Simulation summary

| Crystal | Symmetry | Method | Remark | Result |
|---|---|---|---|---|
| orthorhombic MgIn3 | Cmmm, #65 | SevenNet-0 (machine-learned potential) | doubtful: it relaxed to a cell whose proportions differ from the given one's by over 8% | isotropic shear modulus μ (Hill approximation) 2.56 GPa; Hill Young's modulus EH 7.50 GPa; ν_VRH 0.467; longitudinal acoustic velocity (polycrystalline average) 2.645 km s⁻¹; vt (polycrystal) 0.655 km s⁻¹; Debye temperature ΘD from the average sound velocity 75.49 K |
| W3MoSe8 | P-6m2 | rVV10 | - | isotropic shear modulus μ (Hill approximation) 33.14 GPa; Hill Young's modulus EH 81.74 GPa; C11 172.4 GPa; C12 38.66 GPa; C13 14.09 GPa |
| cubic perovskite SrNbO3 | - | SevenNet-l3i5 (machine-learned potential) | - | isotropic shear modulus μ (Hill approximation) 69.65 GPa; Hill Young's modulus EH 183.8 GPa; C11 333.2 GPa; C12 87.46 GPa; C44 46.71 GPa; ν_VRH 0.319 |
| tetragonal SrZrO2Se | P4/mmm, #123 | MACE-MPA-0 (machine-learned potential) | - | isotropic shear modulus μ (Hill approximation) 50.76 GPa; Hill Young's modulus EH 130.1 GPa; C11 229.5 GPa; C12 88.29 GPa; C13 34.61 GPa; C33 152.6 GPa |
| rhombohedral In4GaP5 | R3m, #160 | MACE-MPA-0 (machine-learned potential) | - | isotropic shear modulus μ (Hill approximation) 29.61 GPa; Hill Young's modulus EH 77.59 GPa; C11 113.1 GPa; C12 47.87 GPa; C13 41.66 GPa; C33 124.2 GPa |
| InGa3Al2Sb6 | Cm | MACE-MPA-0 (machine-learned potential) | - | isotropic shear modulus μ (Hill approximation) 23.83 GPa; Hill Young's modulus EH 61.42 GPa |
| monoclinic HgAl5 | P2/m, #10 | MACE-MPA-0 (machine-learned potential) | - | isotropic shear modulus μ (Hill approximation) 10.37 GPa; Hill Young's modulus EH 29.55 GPa |
| trigonal Pb2CdS3 | P-3m1, #164 | RPBE | - | isotropic shear modulus μ (Hill approximation) 23.36 GPa; Hill Young's modulus EH 61.26 GPa; C11 80.75 GPa; C12 41.05 GPa; C13 39.59 GPa |
| rhombohedral Bi2AlFeO6 | R3, #146 | DFT (PBEsol) | not the ground state | isotropic shear modulus μ (Hill approximation) 55.34 GPa; Hill Young's modulus EH 144.8 GPa; C11 255.6 GPa; C12 131.7 GPa; C13 58.94 GPa; C33 173.7 GPa |
| tetragonal CrFeZnAl | P4mm, #99 | SevenNet-0 (machine-learned potential) | - | isotropic shear modulus μ (Hill approximation) 36.81 GPa; Hill Young's modulus EH 99.71 GPa; C11 127.6 GPa; C12 98.13 GPa; C13 109.7 GPa; C33 149.6 GPa |
| Al4PSb3 | Pmm2 | r2SCAN meta-GGA | - | isotropic shear modulus μ (Hill approximation) 36.24 GPa; Hill Young's modulus EH 91.04 GPa; ν_VRH 0.256; Vickers hardness (empirical model) 5.472 GPa; longitudinal acoustic velocity (polycrystalline average) 5.341 km s⁻¹ |
| Cd3Mg3S5Se | P3m1 | PET-OMat-S (machine-learned potential) | - | isotropic shear modulus μ (Hill approximation) 17.84 GPa; Hill Young's modulus EH 48.02 GPa; C11 77.06 GPa; C12 43.44 GPa; C13 35.26 GPa; C33 85.86 GPa |
| monoclinic PdNiGaAg | Cm, #8 | SevenNet-l3i5 (machine-learned potential) | - | isotropic shear modulus μ (Hill approximation) 21.15 GPa; Hill Young's modulus EH 60.20 GPa; ν_VRH 0.423; longitudinal acoustic velocity (polycrystalline average) 4.076 km s⁻¹; vt (polycrystal) 1.488 km s⁻¹; Debye temperature ΘD from the average sound velocity 204.5 K |
| hexagonal Pd6Ge2Si | P-6, #174 | PET-OMat-S (machine-learned potential) | - | isotropic shear modulus μ (Hill approximation) 42.05 GPa; Hill Young's modulus EH 115.3 GPa; C11 211.0 GPa; C12 138.4 GPa; C13 132.2 GPa; C33 152.1 GPa |
| hexagonal WMoTe4 | P-6m2, #187 | LDA+SOC | - | isotropic shear modulus μ (Hill approximation) 37.49 GPa; Hill Young's modulus EH 88.06 GPa; C11 143.6 GPa; C12 29.66 GPa; C13 14.22 GPa; C33 52.94 GPa |
| monoclinic TaTi3Si3Ge | Pm, #6 | PET-OMat-S (machine-learned potential) | - | isotropic shear modulus μ (Hill approximation) 89.28 GPa; Hill Young's modulus EH 224.4 GPa |